DFT results

With PET-OMat-S (machine-learned potential), we obtain for a neutral missing Si atom (v_Si) in AuSrSi in P6₃/mmc (24-atom simulation cell, with respect to the elemental phases) a defect formation energy of 0.93 eV. With HSE, we obtain for Cu₂I₃(010) surface in Cc (6.1 Å thick film) a calculated band gap of 0.00 eV.